{"compound": "Hf_Si in the outermost plane of the mixed Mo/Si-terminated tetragonal MoSi2(110) surface", "method": "BEEF-vdW on rescaled rev-vdW-DF2 geometries", "remark": "the same calculation in rev-vdW-DF2 missed its lab check on pure metals", "substitution energy of Hf for Si relative to bulk Hf and bulk Si [eV]": 0.11, "segregation energy ΔE_seg referenced to a like site 4.5 Å beneath the surface (negative values favour this site) [eV]": -1.52}
{"compound": "bulk ZnTe (F-43m) in which Al substitutes for 6.25% of the Zn (N_Al = 1.1×10²¹ cm⁻³)", "system": "non-SOC calculation, ordered array of charge-neutral dopants, undoped r2SCAN+rVV10 cell parameters", "method": "r²SCAN", "remark": "the same calculation in HSE06 missed its lab check", "Burstein–Moss shift ΔE_BM (undoped host, rigid bands, same electron concentration) [eV]": 0.777, "rigid-band conductivity effective mass of the pure host at the same free-electron density [mₑ]": 0.283, "bare plasma energy for the same number of electrons in the rigid bands of the undoped host [eV]": 2.33}
{"compound": "otherwise H-covered Si(110)", "system": "band of the bend of SiH bonded to three Si (4 modes per cell) beside the reacting site before the step SiH3Cl(g) → SiH3* + Cl* (at two bonded surface atoms (bare Si and bare Si)), 1.3 nm² cell", "method": "rev-vdW-DF2", "remark": "not checked against measurements", "absolute IR intensity A per cell (E-field perpendicular to the surface) [km/mol]": 2.3}
{"compound": "bare Ta(110)", "system": "reaction H2O → OH* + H* (dissociative adsorption), 1.23 nm² cell", "method": "r²SCAN+rVV10", "remark": "this method missed its lab check on barriers", "E_a from the adsorbed state [eV]": 0.12, "E_TS relative to separated reactants [eV]": -0.76, "activation energy for the back reaction [eV]": 2.75}
{"compound": "gaseous C15H39N4SbSi3 (SMILES C[Si](C)(C)[N]1CCN2CC[N]([Si](C)(C)C)[Sb]1[N]([Si](C)(C)C)CC2)", "system": "from the crystal with space group R-3, 2 formula units per primitive cell", "method": "rev-vdW-DF2", "net dipole moment [D]": 0.57, "lowest harmonic wavenumber [cm-1]": 24, "mean Sb-N bond length [Å]": 2.079, "mean Si-N bond length [Å]": 1.741, "mean Si-C bond length [Å]": 1.884}
{"compound": "the aqueous cleavage of the Ge-O bond of Ge(OH)3-OSiH3 (a cluster model of SiGe's oxide) by H3PO4", "system": "1 further explicit water, etchant at 1 mol/L, associative path", "method": "PBE0-D3(BJ)/SMD//B3LYP-D4", "remark": "this method missed its lab check", "product-complex free energy at 25 °C, referenced to the free reactants [kJ mol⁻¹]": 9.3}
{"compound": "fluorinated monoclinic ZrO2(-111), with 18.0 F per nm²", "system": "reaction Zr* + 4 F* + 2 C2H6(g) → Zr vacancy + ZrF2(C2H5)2(g) + 2 HF(g) at a top Zr atom (originally bonded to 6 F; already out on the surface, 6.4 Å from its lattice site), in a rebuilt form of the surface, 1.33 nm² cell", "method": "rev-vdW-DF2//r²SCAN+rVV10", "remark": "r2SCAN+rVV10 missed its lab check on which materials etch; the surface has many rebuilt forms, and lower ones may exist; the surface is metastable, as it has a lower form", "ΔE_overall per atom removed [eV]": 6.91}
{"compound": "Rh", "space_group": "Fm-3m, #225", "system": "cleavage fracture along a (111) sheet of B_i defects, 4.0 B atoms/nm² (1 per 4 primitive surface cells), charge-neutral supercell, cleaved between atomic layers 2.19 Å apart", "method": "RPBE on rescaled r²SCAN geometries", "remark": "not checked against measurements; may be of another magnetic state", "E_seg per B atom (bulk → relaxed cleavage surface, negative values weaken cohesion) [eV]": 0.05, "relative change in relaxed cleavage energy compared with the pristine crystal [%]": 0.8, "energy per unit cross-sectional area to cleave into two relaxed surfaces [J m-2]": 3.68}
{"compound": "interstitial O in amorphous In-Ga-Zn oxide (In:Ga:Zn = 5:1:3)", "system": "mean over sites, Fermi level at the conduction band minimum, against ½O2", "method": "r²SCAN", "remark": "a learned potential made the glass; not checked against measurements, and a related check on crystals missed", "formation energy in charge state -2 [eV]": -0.55}
{"compound": "gaseous YCp3", "system": "name: tris(cyclopentadienyl)yttrium", "method": "G0W0@ωB97X-D3(BJ)//ωB97X-D3(BJ)", "remark": "not checked against measurements", "binding energy of occupied level 1, counted from the highest, with levels of like energy grouped [eV]": 7.3, "binding energy of occupied level 2, counted from the highest, with levels of like energy grouped [eV]": 8.6, "binding energy of occupied level 3, counted from the highest, with levels of like energy grouped [eV]": 9.0, "binding energy of occupied level 4, counted from the highest, with levels of like energy grouped [eV]": 12.6, "binding energy of occupied level 5, counted from the highest, with levels of like energy grouped [eV]": 12.7, "binding energy of occupied level 6, counted from the highest, with levels of like energy grouped [eV]": 13.1}
{"compound": "the reaction Co(CH3C(O)CC(CH3)O)* → Co* + CH3C(O)CC(CH3)O* on Co/Si-terminated CoSi2(110)", "method": "r²SCAN+rVV10//rev-vdW-DF2", "remark": "this method puts whole depositions too far uphill; the surface itself rearranges", "ΔE of reaction with adsorbates at infinite separation [eV]": -0.53}
{"compound": "TiSi", "space_group": "Pnma, #62", "system": "vacancy-mediated Ni diffusion, replacing titanium, paired with a titanium vacancy, with b < c < a", "method": "PBEsol on r²SCAN geometries", "remark": "not checked against measurements; activation energies built on it missed their lab check", "E_m along [010] [eV]": 3.21, "E_m (3D), upper bound [eV]": 3.71, "highest saddle-point energy for solute jumps, relative to the most stable solute–vacancy pair [eV]": 0.90}
{"compound": "Mg in the Cu (fcc) Σ27 (115)[1-10] symmetric tilt grain boundary", "system": "dopant on Cu site, 1.0 dopant atoms/nm²", "method": "r²SCAN + Landauer transport", "remark": "this method missed its lab check on pure metals' clean boundaries; may depend on the cell's size; may not be converged; the boundary changed form in its last relaxation", "increase in resistance-area product over the clean boundary [fΩ m²]": 0.006, "AR [fΩ m²]": 0.128, "average probability of electron reflection [%]": 12.6, "G/A (Landauer) [×10¹⁵ S/m²]": 0.9873}
{"compound": "HfO2/SiO2 bilayer on (001) silicon", "system": "Hf atom (bonded to 6 O at 1.97 to 2.20 Å; 4.9 Å into the amorphous HfO2 from the SiO2/HfO2 interface nearest the channel's upper face) in a stack", "method": "r²SCAN ΔSCF on HSE06 geometries", "remark": "atoms' shifts narrowly missed their lab check; one small model of the interface; a final state kept from drawing electrons into an empty level; the frozen core made Hf's shifts 21% too large in test molecules", "Hf 4f CLS vs. mean BE inside a-HfO2 [eV]": 0.05}
{"compound": "cristobalite-like GeSe2", "space_group": "I-42d", "system": "F on Se's site", "method": "HSE", "F–Ge nearest-neighbour bond length for charge -3 [Å]": 1.76, "magnitude of the F displacement from its lattice site for defect charge -3 [Å]": 1.15}
{"compound": "wurtzite ZnO", "space_group": "P63mc", "system": "In on Zn's site next to N on O's site, charge +1, spin 1/2, about C1 symmetry, nucleus: N with 3 Zn at 1.98 to 2.12 Å and 1 In at 2.07 Å, part of the defect and with the most spin", "method": "HSE", "p-projected spin magnetization within the atom's PAW sphere [electrons]": 0.459}